Calculations on In₂Cu₂PbMg₂ (C2/m, no. 12) with PET-OMat-S (machine-learned potential) yield a highest zone-centre vibration of the computed cell of 282.4 cm⁻¹.
With DFT-HSE06, we obtain for Pt₄NiRh₃Ag (Fmm2, no. 42) a calculated band gap of 0.00 eV.
Calculations on Ni₂Sr₂As₂N (C2/m, no. 12) with PET-OMat-S (machine-learned potential) yield a shear modulus (Hill average) of 28.75 GPa, a Young's modulus (Hill average) of 74.42 GPa, a Poisson's ratio (Hill average) of 0.294, a longitudinal speed of sound in a polycrystal of 4.179 km/s, a transverse speed of sound in a polycrystal of 2.256 km/s and an elastic Debye temperature of 280.1 K.
Calculations on a (11-20)-oriented Bi₂Rb₃Cs₃ surface (P3m1, no. 156) (16.1 Å slab) with DFT-r2SCAN yield an electron affinity of 2.04 eV.
With PET-OMat-S+D3(BJ) (machine-learned potential), we obtain for CrSc₂H₆ (Fm-3m, no. 225) a lowest optical phonon at the zone centre (negative if imaginary) of 229.0 cm⁻¹.
Calculations on In at the Ag position (InAg) (site 1 of 3) in Ag₉Mg₂Sr (C2/m, no. 12) (1-in-27 replacement) with SG4 (remark: doubtful: it includes the strain energy of another functional's geometry) yield a substitution energy of -0.20 eV.
With DFT-HSE06, we obtain for Cl substituting for Se (next to 1 Be) in MgBeSe2 (Cm) (1 in 24) a calculated widest gap near the Fermi level of 2.096 eV, a calculated gap between filled and empty levels of 1.305 eV, a net spin moment of the cell of 1 μB and a largest spin moment on one atom of 0.183 μB.
With DFT-r2SCAN, we obtain for P at the O position (PO) (4-fold site) in Sc₂Sr₃O₅Te (P4/mmm, no. 123) (dopant: P, 10%) a lattice constant c of 11.59 Å, a mean distance from the doped site to its 2 nearest neighbours of 2.465 Å and a change in volume per atom of 7.310 %.
Calculations on SnTiS₄ (P2₁/c, no. 14) with DFT-r2SCAN yield a volume of 19.4 Å³ per atom.
With DFT-HSE06, we obtain for Tl substituting for In in Cu2InAlSe4 (I-42m) (1 in 4) a calculated widest gap near the Fermi level of 0.812 eV and a calculated gap between filled and empty levels of 0.812 eV.
Calculations on HfCaSr₅O₈ (Immm, no. 71) with DFT-HSE06 yield a calculated band gap of 5.07 eV.
With SOGGA, we obtain for the (010) surface of WRuCu2Al6 (Amm2) (4.3 Å film) (remark: doubtful: it includes the strain energy of another functional's geometry) a surface energy of 1.70 J/m².